Simulation summary

monoclinic VSnN2F2 in Pm by HSE03 -> largest atomic spin magnetic moment 0.794 μ_B
monoclinic V4Cd2O9F2 in Cm by r2SCAN -> largest atomic spin magnetic moment 1.120 μ_B
GeCrTe3, nanosheet by PBEsol -> largest atomic spin magnetic moment 2.990 μ_B
CeH3O3 in P63/m by HSEsol -> largest atomic spin magnetic moment 0.979 μ_B
monoclinic MnCuP2O8 in P2_1/m by r2SCAN -> largest atomic spin magnetic moment 3.710 μ_B
rhombohedral Bi2MnP2I2 in R-3m, -1% (0001) biaxial strain by rev-vdW-DF2 -> largest atomic spin magnetic moment 4.041 μ_B, E_strain 1.573 meV/atom, avg. in-plane stress (+ = tension) -0.841 GPa
orthorhombic BiV3Sc2O9 in Cmc2_1 by r2SCAN -> largest atomic spin magnetic moment 1.770 μ_B
rhombohedral Ni3MnCs4F12 in R-3m by PBEsol -> largest atomic spin magnetic moment 4.473 μ_B
Pb2CoV2O8 in P21/m by r2SCAN -> largest atomic spin magnetic moment 2.610 μ_B
tetragonal HfCoLi2F8 in I-4 by r2SCAN -> largest atomic spin magnetic moment 2.790 μ_B
Rb2CdFeF6 in P4/mmm by PBE+U -> largest atomic spin magnetic moment 3.770 μ_B
tetragonal V2HfCaO8 in I-4m2 by r2SCAN -> largest atomic spin magnetic moment 0.000 μ_B